1. B2 VRu (110) surface (Pm-3m), slab thickness = 4.2 Å: r²SCAN+SOC surface energy 2.43 J/m²
2. orthorhombic Co$_3$Pt$_3$Ni$_2$ (100) surface (Immm), slab thickness = 3.6 Å: GGA-PBEsol surface energy 2.51 J/m²
3. tetragonal RhPt$_2$ (001) surface (I4$_1$/amd), slab thickness = 5.8 Å: WC (remark: doubtful: it includes the strain energy of another functional's geometry) surface energy 2.53 J/m²
4. tetragonal CaSiN$_2$ (110) surface (I-42d), slab thickness = 5.5 Å: HSEsol (remark: doubtful: it includes the strain energy of another functional's geometry) surface energy 1.68 J/m²